With PBEsol, we obtain for the band of the antisymmetric C-H stretch of CH3 bonded to Si (6 modes per cell) at the reacting site after the step N-H* + SiMe3(NMe2) → N-SiMe3* + HNMe2 on amorphous Si3N4 with 4.3 NH2 and 4.3 NH per nm² (1.2 nm² cell) (remark: not checked against measurements; one small patch, and a learned potential made the glass; the product may have lower forms; rough, from few k-points) an IR intensity per cell summed over both in-plane directions of 44 km/mol.